CsPtGe3 (I4mm) | DFT (r2SCAN) (remark: doubtful) | average DOS within approximately ±0.2 eV of the Fermi level: 0.398 states/eV per atom
ordered GaP0.2Sb0.8 (#160) | rSCAN (remark: doubtful) | average DOS within approximately ±0.2 eV of the Fermi level: 0.029 states/eV per atom
ordered Ta0.5Nb0.5Ru (#139), under 5 GPa pressure | DFT-PBE | average DOS within approximately ±0.2 eV of the Fermi level: 1.075 states/eV per atom | average Fermi velocity: 4.151 10⁵ m/s
CsCl-type ZnY | DFT (r2SCAN) | average DOS within approximately ±0.2 eV of the Fermi level: 0.919 states/eV per atom | average Fermi velocity: 3.780 10⁵ m/s
In2PdSn (P3m1) | DFT-PBE | average DOS within approximately ±0.2 eV of the Fermi level: 0.508 states/eV per atom
AlLi2PTe (#123) | PW91 | average DOS within approximately ±0.2 eV of the Fermi level: 0.185 states/eV per atom
AgHf2 (#139), biaxially strained by +3% in the (001) plane, cell otherwise fixed | DFT-PBEsol | average DOS within approximately ±0.2 eV of the Fermi level: 0.426 states/eV per atom | average Fermi velocity: 4.336 10⁵ m/s | strain energy per atom: 28.35 meV atom⁻¹ | mean biaxial stress (tension positive): 7.102 GPa
ordered CoP0.5As0.5 (#26), -3.6% (001) biaxial strain | DFT-PBE | average DOS within approximately ±0.2 eV of the Fermi level: 0.454 states/eV per atom
GaIn2Te2Se (#71) | PBEsol+D3(BJ) | average DOS within approximately ±0.2 eV of the Fermi level: 0.369 states/eV per atom
CrWN (#129) | rSCAN | average DOS within approximately ±0.2 eV of the Fermi level: 0.450 states/eV per atom
beta-AlCo, under uniaxial strain of +4.5% in the [111] direction, other dimensions fixed | DFT-PBE | average DOS within approximately ±0.2 eV of the Fermi level: 0.455 states/eV per atom | average Fermi velocity: 2.993 10⁵ m/s | strain energy per atom: 23.55 meV atom⁻¹ | axial stress under uniaxial loading (tensile positive): 13.44 GPa
Zr2CN (P4/mmm) | DFT-PBE | average DOS within approximately ±0.2 eV of the Fermi level: 0.250 states/eV per atom | average Fermi velocity: 8.047 10⁵ m/s
WSnS2Se2 (#187) | PBE+D3(BJ) | average DOS within approximately ±0.2 eV of the Fermi level: 0.295 states/eV per atom | ħω_p (directional average): 4.197 eV | free-carrier plasma energy in the ab plane: 5.138 eV | c-axis Drude plasma frequency: 0.224 eV | mean ρ_0 × λ over crystal directions: 20.03 10⁻¹⁶ Ω m² | basal-plane resistivity scaling figure of merit (ρ_0λ): 13.37 10⁻¹⁶ Ω m²
ScGd (Pm-3m) | DFT (r2SCAN) (remark: not the ground state) | average DOS within approximately ±0.2 eV of the Fermi level: 1.433 states/eV per atom | average Fermi velocity: 3.024 10⁵ m/s | spin polarization near E_F: 20.82 % | largest atomic spin magnetic moment: 6.930 Bohr magnetons
Ni4Cd3Ge3 (P2/m), at 15 GPa | DFT-PBE | average DOS within approximately ±0.2 eV of the Fermi level: 0.314 states/eV per atom
EuGeN2 (P3m1) | DFT (r2SCAN) (remark: doubtful) | average DOS within approximately ±0.2 eV of the Fermi level: 0.601 states/eV per atom | spin polarization near E_F: 85.89 %